With r2SCAN meta-GGA, we obtain for Mg2CuAu3 (Cmmm) a states at the Fermi level per eV per atom of its element (Cu 3d) of 0.091 and a states at the Fermi level per eV per atom of its element (Au 5d) of 0.054.

With r2SCAN meta-GGA, we obtain for CrB4 (Immm) a states at the Fermi level per eV per atom of its element (Cr 3d) of 0.29 and a states at the Fermi level per eV per atom of its element (B 2p) of 0.033.

Calculations on Y2Ir4Ga3Ge (P-4m2) with r2SCAN meta-GGA yield a states at the Fermi level per eV per atom of its element (Y 4d) of 0.59, a states at the Fermi level per eV per atom of its element (Ir 5d) of 0.40, a states at the Fermi level per eV per atom of its element (Ga 4s) of 0.042, a states at the Fermi level per eV per atom of its element (Ga 4p) of 0.31, a states at the Fermi level per eV per atom of its element (Ge 4s) of 0.032 and a states at the Fermi level per eV per atom of its element (Ge 4p) of 0.52.

Calculations on Sr2MgPt3Al4 (P-4m2) with r2SCAN meta-GGA yield a states at the Fermi level per eV per atom of its element (Sr 4d) of 0.62, a states at the Fermi level per eV per atom of its element (Pt 5d) of 0.28 and a states at the Fermi level per eV per atom of its element (Al 3p) of 0.73.